HSE06 on r²SCAN geometries gives an O atom (bonded to 2 In and 2 Zn at 1.94 to 2.23 Å) in a-In-Zn-O (cation ratio In:Zn = 2:1) (defect-free, quenched sample 4) (remark: such values missed their lab check; a learned potential made the glass; the sign means little, as η is near 1) a ¹⁷O QCC (C_Q) of 3.16 MHz.
HSE06 on r²SCAN geometries predicts that an O atom (bonded to 2 In and 1 Ga at 1.86 to 2.31 Å) in amorphous InGaZnO4 (cooled at 3 K/ps) (defect-free, quenched sample 6) (remark: such values missed their lab check; a learned potential made the glass) has a ¹⁷O QCC (C_Q) of -3.02 MHz.
r²SCAN predicts that an O atom (bonded to 3 Ga and 1 Zn at 1.85 to 2.40 Å) in a-Ga-Zn-O (cation ratio Ga:Zn = 2:1) (defect-free, quenched sample 3) (remark: such values missed their lab check; a learned potential made the glass) has a ¹⁷O QCC (C_Q) of 3.62 MHz and an asymmetry η_Q of the quadrupole coupling tensor of 0.49.
HSE06 on r²SCAN geometries predicts that an O atom (bonded to 3 In and 1 Ga; 2.55 Å from the defect) at interstitial H (charge +1; as a hydroxyl; nearest metals Ga at 2.5 Å, In at 2.6 Å, Ga at 2.6 Å, In at 2.7 Å and In at 2.8 Å) in In-Ga-Zn oxide (amorphous, 3:2:1 metal atomic ratio) (remark: such values missed their lab check; a learned potential made the glass) has a ¹⁷O QCC (C_Q) of 2.27 MHz.
HSE06 on r²SCAN geometries predicts that an O atom (bonded to 1 Ga and 2 Zn at 1.81 to 1.96 Å) in amorphous Ga-Zn oxide (Ga:Zn = 5:1) (defect-free, quenched sample 6) (remark: such values missed their lab check; a learned potential made the glass) has a ¹⁷O QCC (C_Q) of 5.48 MHz.
r²SCAN gives an O atom (bonded to 2 In and 2 Ga; 2.72 Å from the defect) at an O vacancy (charge 0; the missing O was bonded to 2 In and 2 Ga; nearest metals Ga at 1.6 Å, In at 2.1 Å, Ga at 2.2 Å, In at 2.4 Å and Ga at 3.4 Å) in a-In-Ga-O (cation ratio In:Ga = 2:1) (remark: such values missed their lab check; a learned potential made the glass; the structure isn't a minimum in HSE06) a ¹⁷O QCC (C_Q) of 4.57 MHz and an asymmetry η_Q of the quadrupole coupling tensor of 0.84.
HSE06 on r²SCAN geometries gives an O atom (bonded to 2 In and 1 Ga; 3.40 Å from the defect) at an O vacancy (charge +2; the missing O was bonded to 3 In; nearest metals In at 2.4 Å, In at 2.5 Å, In at 3.0 Å, Zn at 3.1 Å and In at 3.2 Å) in In-Ga-Zn oxide (amorphous, 3:1:1 metal atomic ratio) (remark: such values missed their lab check; a learned potential made the glass) a ¹⁷O QCC (C_Q) of 5.70 MHz.
r²SCAN predicts that an O atom (bonded to 1 Ga and 3 Zn; 3.63 Å from the defect) at an O vacancy (charge +2; the missing O was bonded to 2 Ga and 1 Zn; nearest metals Ga at 3.0 Å, Zn at 3.0 Å, Ga at 3.0 Å, Ga at 3.0 Å and Ga at 3.7 Å) in a-Ga-Zn-O (cation ratio Ga:Zn = 1:1) (remark: such values missed their lab check; a learned potential made the glass; includes a lasting rearrangement of the glass) has a ¹⁷O QCC (C_Q) of -3.58 MHz and an asymmetry η_Q of the quadrupole coupling tensor of 0.64.
r²SCAN predicts that an O atom (bonded to 1 In and 2 Ga at 1.81 to 2.21 Å) in a-In-Ga-O (cation ratio In:Ga = 1:1) (defect-free, quenched sample 8) (remark: such values missed their lab check; a learned potential made the glass) has a ¹⁷O QCC (C_Q) of 5.83 MHz and an asymmetry η_Q of the quadrupole coupling tensor of 0.26.
HSE06 on r²SCAN geometries gives an O atom (bonded to 2 In and 1 Ga at 1.83 to 2.26 Å) in a-In-Ga-O (cation ratio In:Ga = 1:2) (defect-free, quenched sample 5) (remark: such values missed their lab check; a learned potential made the glass) a ¹⁷O QCC (C_Q) of 5.68 MHz.
r²SCAN predicts that an O atom (bonded to 2 In, 1 Ga and 1 Zn at 1.94 to 2.18 Å) in In-Ga-Zn oxide (amorphous, 2:1:2 metal atomic ratio) (defect-free, quenched sample 6) (remark: such values missed their lab check; a learned potential made the glass) has a ¹⁷O QCC (C_Q) of -1.97 MHz and an asymmetry η_Q of the quadrupole coupling tensor of 0.38.
HSE06 on r²SCAN geometries gives an O atom (bonded to 2 In, 1 Ga and 1 Zn; 2.97 Å from the defect) at an O vacancy (charge +2; the missing O was bonded to 1 In and 2 Ga; nearest metals Ga at 2.2 Å, In at 2.2 Å, Ga at 2.8 Å, Zn at 3.0 Å and In at 3.1 Å) in In-Ga-Zn oxide (amorphous, 2:3:1 metal atomic ratio) (remark: such values missed their lab check; a learned potential made the glass) a ¹⁷O QCC (C_Q) of -3.34 MHz.